Calculated properties

scalar-relativistic r2SCAN predicts that the isolated neutral P–Br diatomic system (lowest electronic state found, positive if the Br end is positive) has a dipole at 0.5 Å internuclear separation of -0.45 D, a dipole at 0.6 Å internuclear separation of 0.92 D, a dipole at 0.7 Å internuclear separation of 2.47 D, a dipole at 0.8 Å internuclear separation of 2.75 D, a dipole at 0.9 Å internuclear separation of 2.72 D and a dipole at 1 Å internuclear separation of 2.55 D.

scalar-relativistic r2SCAN predicts that the isolated neutral Ga–Kr diatomic system (lowest electronic state found, positive if the Kr end is positive) has a dipole at 0.25 Å internuclear separation of 0.06 D, a dipole at 0.3 Å internuclear separation of 5.19 D, a dipole at 0.35 Å internuclear separation of 4.80 D, a dipole at 0.4 Å internuclear separation of 3.72 D, a dipole at 0.45 Å internuclear separation of 2.15 D and a dipole at 0.5 Å internuclear separation of 1.41 D.

ωB97M-V without VV10//ωB97X-D3(BJ) gives gaseous ZrCl4(OMe2) (name: tetrachloro(dimethyl ether)zirconium) a dipole moment of 5.67 D.

scalar-relativistic r2SCAN predicts that the isolated neutral H–W diatomic system (lowest electronic state found, positive if the W end is positive) has a dipole at 0.3 Å internuclear separation of 0.39 D, a dipole at 0.35 Å internuclear separation of 0.41 D, a dipole at 0.4 Å internuclear separation of 0.33 D, a dipole at 0.45 Å internuclear separation of 0.12 D, a dipole at 0.5 Å internuclear separation of -0.03 D and a dipole at 0.6 Å internuclear separation of 0.09 D.

ωB97M-V without VV10//ωB97X-D3(BJ) gives gaseous InMe2(CH2tBu) (name: dimethyl(neopentyl)indium) a dipole moment of 0.25 D.

ωB97M-V without VV10//ωB97X-D3(BJ) gives gaseous WCl5(NHMe) (name: pentachloro(methylamido)tungsten) a dipole moment of 4.51 D.

PBE0-D3(BJ) gives gaseous S(NMe2) a dipole moment of 3.12 D, an E(HOMO) of -5.75 eV, a calculated HOMO-LUMO energy gap of 3.49 eV, a zero-point vibrational energy of 216.2 kJ/mol, a S°_298 of 314 J/(mol K) and a harmonic frequency of the mode with the highest IR intensity of 3020 cm⁻¹.

ωB97X-D3(BJ) gives gaseous Mo(NH2NH)(CO)2(NO) a dipole moment of 5.65 D.

ωB97M-V without VV10//ωB97X-D3(BJ) predicts that gaseous YOF (name: fluorooxoyttrium) has a dipole moment of 7.79 D.

PBE0-D3(BJ) gives gaseous Rh(allyl)3 a dipole moment of 0.40 D, an E(HOMO) of -5.99 eV, a calculated HOMO-LUMO energy gap of 5.68 eV, a zero-point vibrational energy of 561.8 kJ/mol, a S°_298 of 432 J/(mol K) and a harmonic frequency of the mode with the highest IR intensity of 3147 cm⁻¹.

scalar-relativistic r2SCAN predicts that the isolated neutral F–Rb diatomic system (lowest electronic state found, positive if the Rb end is positive) has a dipole at 1 Å internuclear separation of 0.19 D, a dipole at 1.1 Å internuclear separation of -0.05 D, a dipole at 1.2 Å internuclear separation of -0.25 D, a dipole at 1.3 Å internuclear separation of -0.19 D, a dipole at 1.4 Å internuclear separation of 0.44 D and a dipole at 1.5 Å internuclear separation of 1.48 D.

PBE0-D3(BJ) gives gaseous ZnMe(vinyl) a dipole moment of 0.16 D, an E(HOMO) of -7.31 eV, a calculated HOMO-LUMO energy gap of 6.72 eV, a zero-point vibrational energy of 201.4 kJ/mol, a S°_298 of 334 J/(mol K) and a harmonic frequency of the mode with the highest IR intensity of 683 cm⁻¹.